{"compound": "bare (111)-oriented Al", "system": "band of the skeletal bend at C bonded to Mo and O (mixed with the skeletal bend at Mo bonded to three Al and five C; the 3rd highest in wavenumber of 4 such; 2 modes per cell) at the reacting site after the step Mo(CO)6 → Mo(CO)5* + CO*, 1.1 nm² cell", "method": "r2SCAN+rVV10", "remark": "the product may have lower forms", "proportion of the band due to the named motion [%]": 66}
{"compound": "amorphous In-Ga-Zn-O (In:Ga:Zn = 3:1:1)", "system": "Ga atom (bonded to 4 O; 2.36 Å from the defect) at interstitial H (charge -1; as a hydroxyl; nearest metals Ga at 2.4 Å, Zn at 2.5 Å, In at 2.6 Å, In at 2.8 Å and In at 2.9 Å)", "method": "HSE06 on r2SCAN geometries", "remark": "such values missed their lab check; a learned potential made the glass; it may ionize in a larger cell; metals trap two of the electrons, and in HSE06 such forms are almost never as stable as charge +1; includes a lasting rearrangement of the glass", "⁷¹Ga quadrupole coupling constant (C_Q) [MHz]": 26.3}
{"compound": "rutile tin dioxide", "space_group": "#136", "system": "Sn-site Re, charge +2, spin 1/2, about D2h symmetry, nucleus: Sn with 6 O at 2.04 to 2.14 Å, 3.22 Å from the atom with the most spin, mean of 2 alike", "method": "HSE06", "net spin within the atom's Voronoi cell [electrons]": 0.021, "spin-up minus spin-down s occupation in the atom's PAW sphere [electrons]": 0.019, "net p-electron spin within the atom's projector augmented-wave sphere [electrons]": 0.012, "integrated d spin density inside the atomic PAW sphere [electrons]": 0.004, "f-orbital spin population in the atom's PAW sphere [electrons]": 0.001}
{"compound": "β-Ga2O3", "system": "Si(Ga)-Ca(Ga) complex, in its lowest form at each charge", "method": "r2SCAN", "remark": "not checked against measurements", "P_min (q = 0), lowest principal value of the elastic dipole tensor Pij (P > 0 for expansion) [eV]": 4.7, "intermediate eigenvalue of the elastic dipole tensor in charge state 0 (positive for lattice expansion) [eV]": 8.7, "elastic dipole tensor, max. principal value (q = 0, > 0 for expansion) [eV]": 11.5}
{"compound": "reaction Mo(CH2CHCH2)Cp(CO)2* → Mo(CH2CCH2)Cp(CO)2* + H* on Mo(321) precovered with 10.8 O per nm²", "system": "1.67 nm² cell", "method": "r2SCAN+rVV10//rev-vdW-DF2", "remark": "the same calculation in rev-vdW-DF2 missed its lab check on clean surfaces' barriers; the clean surface was searched harder than the layer; it binds differently on the clean surface", "ΔETS relative to the clean surface (gas-phase reference for both) [eV]": 5.80}
{"compound": "β-Si3N4(0001) slab functionalized with 6.0 NH2 and 6.0 NH per square nanometre, onto which 5.3 HCl per square nanometre were added", "system": "one impact of a neutral 25 eV Ar atom, incident along the normal, on a line that passes 1.56 Å from Cl 2.5 Å above the top and 0.60 Å from H 0.7 Å above the top, slab at 0 K, at the moment of the greatest force on the projectile", "method": "r2SCAN+rVV10 on r2SCAN geometries", "remark": "not checked against measurements; one trajectory, not a mean", "potential energy change ΔE_pot from the resting slab and far-off projectile [eV]": 11.67}
{"compound": "reaction CoCp(CO)2* → Co(cyclo[CCHCHCHCH])(CO)2* + H* on Co/Si-terminated CoSi(100) precovered with 1.9 (Cp) per nm²", "system": "1.56 nm² cell", "method": "harmonic transition-state theory on RPBE//rev-vdW-DF2", "remark": "an adsorbed state may be short-lived; may be too fast, as any rise to the separated fragments isn't counted", "log10 of the forward rate coefficient in s⁻¹ at 200 °C": 9.6, "log10 of the forward rate coefficient in s⁻¹ at 300 °C": 10.2, "log10 of the forward rate coefficient in s⁻¹ at 400 °C": 10.7}
{"compound": "gas-phase protonolysis transition state [WOF4 + (CH3)2NNH2 → WO(CH3N(CH3)NH)F3 + HF]", "system": "singlet path", "method": "ωB97X-D3(BJ)", "length of the W-F bond being cleaved [Å]": 2.30, "MBO(W–F) for the breaking bond": 0.29, "length of the H-N bond being cleaved [Å]": 1.31, "MBO(H–N) for the breaking bond": 0.39, "forming W–N bond length [Å]": 2.10, "forming-bond W-N Mayer BO": 1.23}